Calculated properties

| formula | space group | system | functional | remark | result |
|---|---|---|---|---|---|
| cubic yttrium oxide | Ia-3, no. 206 | F_O, total spin moment of 1 μB in the 0 charge state and 0 μB in the -1 charge state, with a metastable structure in the 0 charge state | DD-r2SCAN | it has rearranged away from the named sites; such values missed their lab check | ΔE_rel at q = 0, initial geometry q = -1 0.86 eV; S_HR in charge state 0, from the geometry of charge state -1 20; ħω_eff, charge state q = 0, along the 0/-1 configuration coordinate 35 meV; ΔE_rel at q = -1, initial geometry q = 0 0.83 eV; S_HR in charge state -1, from the geometry of charge state 0 19; ħω_eff, charge state q = -1, along the 0/-1 configuration coordinate 35 meV |
| AlN(10-10) with OH and H coadsorbed one per site on all first-layer Al and N atoms respectively | - | band of the Al-O stretch of OH bonded to Al (mixed with the motion of the slab's own bonds; one mode per cell) at the reacting site after the step O-H* + Hf(NMe2)4 → O-Hf(NMe2)3* + HNMe2, lateral cell size 0.9 nm² | r2SCAN+rVV10 | noisy force constants; the product may have lower forms | band position (harmonic approximation) 792 cm^-1; ν̃_harm with H replaced by ²H 770 cm^-1 |
| SiCl3 on IrSi(011) (axes b < a < c), Si termination, precovered with 10.2 P per nm² | - | simulation cell of 1.57 nm² in the surface plane | optB88-vdW//rev-vdW-DF2 | the same calculation in rev-vdW-DF2 missed its lab check on clean surfaces; the surface itself rearranges; an adsorbed state may be short-lived | formation energy relative to HCl(g), SiH4(g) and H2(g) -3.19 eV; E_ads − E_ads(clean surface), positive if weaker 0.78 eV |
| gaseous AlH(vinyl) | - | name: hydrido(vinyl)aluminium | binary-encounter-Bethe (BEB) theory on G0W0 levels//ωB97X-D3(BJ) | not checked against measurements | electron collisional ionisation rate coefficient in a Maxwellian plasma with kT_e = 2 eV 6.1e-16 m³/s; electron collisional ionisation rate coefficient in a Maxwellian plasma with kT_e = 3 eV 3.7e-15 m³/s; electron collisional ionisation rate coefficient in a Maxwellian plasma with kT_e = 5 eV 1.9e-14 m³/s; electron collisional ionisation rate coefficient in a Maxwellian plasma with kT_e = 10 eV 8.1e-14 m³/s |
| a-Ga-Zn-O (cation ratio Ga:Zn = 1:5) | - | Zn atom (bonded to 4 O; to 5 O without the defect; 3.01 Å from the defect) at an O vacancy (charge 0; the missing O was bonded to 4 Zn; nearest metals Zn at 1.5 Å, Zn at 1.7 Å, Zn at 2.4 Å, Zn at 2.9 Å and Zn at 3.0 Å) | HSE06 on r2SCAN geometries | such values missed their lab check; a learned potential made the glass; includes a lasting rearrangement of the glass | ⁶⁷Zn NQCC (C_Q) -10.7 MHz |
| niobium arsenide (NbAs) | I41md, no. 109 | freestanding 2.95-nm-thick (001)-oriented thin film, 20-atomic-layer asymmetric slab, ordered O adsorption on the Nb-terminated top side at 8.3 × 10¹⁴ atoms/cm², 300 K, conduction along the high-conductance in-plane <100> axis | PBEsol on rescaled r2SCAN geometries | not checked against measurements | G_ball/W (ΔE_F = -0.2 eV) 9.76 G₀/nm; G_ball/W (ΔE_F = -0.1 eV) 7.92 G₀/nm; G_ball/W (ΔE_F = +0.1 eV) 6.43 G₀/nm; G_ball/W (ΔE_F = +0.2 eV) 7.70 G₀/nm |
| reaction MoO2Br2* + SiI3* → MoO2Br* + SiBrI3* on Mo/Si-terminated tetragonal MoSi2(110) | - | - | rev-vdW-DF2 | a much lower path may exist | r(Mo···Br) of the scissile bond in the transition structure 3.57 Å; length of the forming Br-Si bond in the transition state 2.97 Å; rigid-slab imaginary frequency at the first-order saddle point, given as a positive number 43 cm^-1; Bader charge on the adsorbate in the transition state (net) -1.45 e; ZPE difference between transition state and initial state -0.02 eV |
| In-Ga-Zn oxide (amorphous, 1:1:2 metal atomic ratio) | - | hydroxyl's H at interstitial H (charge +1) | LAK on r2SCAN geometries | such values missed their lab check, which had only other elements; a learned potential made the glass; some sites include a lasting rearrangement of the glass | absolute ²H quadrupole coupling constant C_Q, averaged over the 3 sites where the attached O is coordinated by 1 In and 1 Ga 0.214 MHz; size of the quadrupole coupling C_Q of ²H (mean over the 3 sites where its O is bonded to 1 In, 1 Ga and 1 Zn) 0.215 MHz; absolute ²H quadrupole coupling constant C_Q, averaged over the 9 sites where the attached O is coordinated by 1 In and 2 Zn 0.224 MHz; magnitude of the ²H quadrupole coupling constant C_Q (e²qQ/h), mean of 3 sites whose O bonds to 3 Zn 0.259 MHz |
| trinickel silicide (Ni3Si) | Pm-3m, no. 221 | vanadium interstitial migration | optB86b-vdW on r2SCAN geometries | not checked against measurements | E_m in the (010) plane 0.73 eV; upper bound on the migration barrier for three-dimensional diffusion 0.93 eV; highest saddle-point energy along the V diffusion path relative to bulk V 4.40 eV |
| monoclinic hafnium oxide | P21/c, no. 14 | Si_Hf–W_Hf pair, charge -2, spin 1, about C1 symmetry, nucleus: O with 1 Si at 1.67 Å, 1 Hf at 2.15 Å and 1 W at 2.15 Å, 2.15 Å from the atom with the most spin | r2SCAN on HSE06 geometries | may be spin-contaminated | ¹⁷O quadrupole coupling constant -3.48 MHz; spin density integrated over the atom's Voronoi cell 0.025 electrons |
| the reaction RuCp2* → Ru(cyclo[CCHCHCHCH])(Cp)* + H* on Ru(0001) | - | - | harmonic transition-state theory on optB88-vdW//rev-vdW-DF2 | the same calculation in rev-vdW-DF2 missed its lab check on barriers; an adsorbate's ring lies on the surface, and has nearly left its metal | log10 of the reverse rate constant in s⁻¹ at 300 °C, per site at unit coverages -10.3 |
| InGaZnO4 (amorphous, 6.9 surface OH per nm²) | - | C atom (in a molecule with no bond to the surface; bonded to O and W; one of 6 alike) of intact adsorbed W(CO)6, coverage 0.86 × 10¹⁴ cm⁻² | r2SCAN ΔSCF on r2SCAN+rVV10 geometries | its lab check passed, but had no case like this; one small patch, and a learned potential made the glass; the surface is metastable, as it has a lower form | BE(C 1s) relative to E_vac of the surface prior to adsorption (single-line experimental calibration) 292.34 eV |
| reaction W((CH3)3CN)2(N(CH3)2)2(g) + NH3(g) → W(s) + 5 HCN(g) + 7 CH4(g) | - | - | ωB97M(2) with measured sublimation enthalpies | the same calculation in ωB97M-V missed its lab check | reaction enthalpy at 298 K 4.31 eV |
| reaction Ir(C2H4)2(Cp)* → Ir(C2H4)(Cp)* + C2H4* on Ir(111) precovered with 1.9 (Cp) per nm² | - | simulation cell of 1.61 nm² in the surface plane | r2SCAN+rVV10//rev-vdW-DF2 | the same calculation in rev-vdW-DF2 missed its lab check on clean surfaces' barriers; the layer has a lower arrangement that the search missed; the barrier may be too high, as the path starts above the reactants' lowest state | activation barrier relative to the adsorbed reactant 1.41 eV; energy of the activated complex relative to the reactant in the gas phase 0.18 eV |
| Al vacancy near the interface of Si3N4 on the polar faces of Al0.25Ga0.75N | - | 1.4 Å into Al0.25Ga0.75N from interface 2, N-face Al0.25Ga0.75N (000-1) / Si3N4, 4-fold N coordination | r²SCAN | one site in one model; includes a wider rearrangement of the stack; a broken-symmetry spin state; the same calculation in HSE06 missed its lab check | effective correlation energy U (negative for negative-U behavior), charge state +1 0.76 eV; effective correlation energy U (negative for negative-U behavior), charge state 0 -0.07 eV |
| surface reaction HF* + O* → OH* + F* on the Rh(100) surface | - | - | harmonic transition-state theory on r2SCAN+rVV10//rev-vdW-DF2 | the same calculation in rev-vdW-DF2 missed its lab check on barriers; a lower minimum lies just before the saddle; the saddle is mainly another motion than the bond's breaking | log10 of the forward rate coefficient in s⁻¹ per surface site at 200 °C, for unit coverages of the reactants 11.2; log10 of the forward rate coefficient in s⁻¹ per surface site at 300 °C, for unit coverages of the reactants 11.1; log10 of the forward rate coefficient in s⁻¹ per surface site at 400 °C, for unit coverages of the reactants 11.1 |
| PtAl2 | Fm-3m | fluorite-type structure, in tension along [221], other stresses relaxed | r²SCAN | not checked against measurements; in r2SCAN an instability sets in before the peak | critical engineering strain ε_c at peak tensile stress 30 % |
| W substituting for Cu at the Σ5 (310)[001] symmetric tilt grain boundary in fcc Cu | - | one W atom per 0.20 nm² of boundary, pulled along its normal at 0 K with the lateral lattice held, 40-site bicrystal 3.6 Å across at its narrowest with boundaries 12 Å apart | GGA-PBEsol | not checked against measurements | change in ideal tensile strength relative to the clean grain boundary 26.5 % |
| CH3CH(CH3)NCH2 adspecies on the Al termination of NiAl(100) | - | - | detailed balance with unit sticking on optB88-vdW//rev-vdW-DF2 | the same calculation in rev-vdW-DF2 missed its lab check on binding energies | log10 k_des(200 °C) in s⁻¹ -11.6; log10 k_des(300 °C) in s⁻¹ -6.4; log10 k_des(400 °C) in s⁻¹ -2.8 |
| SiH3CH3 adsorbed on the Si-terminated (111) face of C54-type TiSi2 after preadsorption of 8.8 Br atoms per nm² | - | simulation cell of 1.36 nm² in the surface plane | rev-vdW-DF2 | the surface itself rearranges; an adsorbed state may be short-lived; the layer has a lower arrangement that the search missed; the search may have missed a lower arrangement of the layer; may include a further rebuilding of the surface; the layer is metastable | d_C–H of the adsorbed species 1.10 Å; d_C–Si of the adsorbed species 1.88 Å; length of the longest Si-H bond within the adsorbed species 1.50 Å |
| ordered Hf0.5Zr0.5O2 | Pc, no. 7 | F_O–Sc_Hf pair, polar orthorhombic phase, Hf and Zr in alternate (001) planes, charge +1, spin 1/2, on the O site with 2 Hf and 1 Zr at a mean 2.11 Å, about C1 symmetry, nucleus: Zr with 7 O at 2.09 to 2.24 Å, 2.16 Å from the atom with the most spin | DD-PBE0 on HSE06 geometries | a lower, rearranged state exists; the isotropic part is numerically unsure by about 3 MHz; the isotropic part lacks core polarization | a_iso(⁹¹Zr) 11.9 MHz |
| the reaction N2H4* → 2 NH2* on Mo(110) precovered with 12.5 CO per nm² | - | 1.12 nm² cell | RPBE//rev-vdW-DF2 | not checked against measurements | ΔE_r (each adsorbed species calculated separately) -0.97 eV |
| aqueous reaction SiF3-NHSi(OH)3 + F⁻ (Si–N cleavage, SiN_x cluster model) | - | 3 extra explicit H2O, [etchant] = 1 M, associative pathway | LC-ωPBE-D3(BJ)/SMD//B3LYP-D4 | this method missed its lab check; ωB97M-V's Si-N barriers are far below those from measured etch rates | activation free energy at 25 °C (largest rise from the reactants or any earlier minimum) 45.8 kJ mol⁻¹; lg(k/s⁻¹) per bond from Eyring theory at 25 °C and c(etchant) = 1 mol/L 4.8 |
| the aqueous cleavage of the Ge-H bond of GeH(SiH3)2-H (a cluster model of SiGe) by HF with H3O⁺ | - | 3 further explicit waters, etchant at 1 mol/L, its parts already together, direct path with no adduct | ωB97M-V/SMD//B3LYP-D4 | this method missed its lab check; ωB97M-V's barriers for Ge and SiGe are far above those from measured etch rates | activation free energy at 25 °C (largest rise from the reactants or any earlier minimum) 137.8 kJ mol⁻¹; log₁₀(k_TST/s⁻¹) per bond (25 °C, [preassociated etchant] = 1 M) -11.3 |
| zero-bias MIM junction of FE HfO2(001) (Pca2_1) with W(110) on both sides | - | 8 cation planes thick, bcc W strained to fit the film, abrupt single-domain model, polarization counted from cubic fluorite, with 1/2 H added for each outermost cation at its top interface, polarized away from the top interface | PBEsol on r2SCAN+rVV10 geometries | not checked against measurements | through-thickness electric field in the film (positive along P, negative against it) 1.7 MV/cm |
| β-gallium oxide | - | As_i, defect charge +5, conc. 1E20 cm-3, w/o free-carrier scattering, directional avg. | HSE06 (partly with r2SCAN force constants) + T-matrix and Boltzmann transport | the same calculation in r2SCAN missed its lab check on dopants that give free carriers; the defect's scattering is probably a little low | κ_ph at 300 K for a 20 nm phonon-boundary scattering length 3.78 W/m·K; κ_ph at 300 K for a 100 nm phonon-boundary scattering length 5.37 W/m·K; κ_ph at 300 K for a 1000 nm phonon-boundary scattering length 7.97 W/m·K |
| O vacancy near the interface of amorphous HfO2 on monolayer WS2 | - | distance to interface 2 = 5.1 Å, in a-HfO2, Hf coordination number 3 | HISS | one site in one model; one charge is only metastable; the defect moves or rebonds away from this site; not converged with the cell's size; a lower structure may be missing; the same calculation in HSE06 missed its lab check | Fermi level at the +2/+1 charge-state crossover, relative to the monolayer WS2 VBM 5.49 eV; Fermi level at the +2/0 charge-state crossover, relative to the monolayer WS2 VBM 4.00 eV |
| exchange reaction Ti(C2H5)Cl3(g) + Zn(C2H5)2(g) → Ti(C2H5)2Cl2(g) + Zn(C2H5)Cl(g) | - | - | ωB97X-D3(BJ) | - | ΔS_rxn at 298 K and 1 bar -5.5 J/(mol K); zero-point vibrational energy contribution to the heat of reaction -2.3 kJ mol⁻¹ |
| bond-breaking step that turns adsorbed HfH(NH2) into adsorbed Hf(NH2) plus hydrogen adatom on Hf/N-terminated HfN(100) | - | - | harmonic transition-state theory on rev-vdW-DF2 | this method missed its lab check on barriers | log10(k_1/s⁻¹), forward step, T = 200 °C -0.2; log10(k_1/s⁻¹), forward step, T = 300 °C 2.2; log10(k_1/s⁻¹), forward step, T = 400 °C 3.8; log10 of the reverse rate constant in s⁻¹ at 300 °C, per site at unit coverages 10.4 |
| single interstitial Y atom in a-LaAlO3 | - | charge state q = +3, arithmetic mean over cells | r²SCAN | not checked against measurements; a learned potential made the glass | activation barrier for moving 10 Å from the ground-state site 3.62 eV |
| polar orthorhombic (Pca21) ZrO2 | - | (011) film at +3% biaxial strain, uniform polarization reversal through the tetragonal structure | r2SCAN+rVV10 | not checked against measurements; the tetragonal structure is distorted | ferroelectric switching energy barrier 36.8 meV per formula unit; spontaneous polarization P_s (half the switched charge along c) 43.4 μC cm⁻²; spontaneous polarisation normal to the film surface, P_s,⊥ 29.8 μC cm⁻² |
| AuAl2 | Fm-3m | free-standing 2.97 nm thick (110) film, 14 atomic layers, 300 K, current along [1-10], by projection on atomic spheres | r²SCAN | - | G_surf/G_total (ballistic, surface states having over 75% of their weight within 5 Å of the surface) 13 % |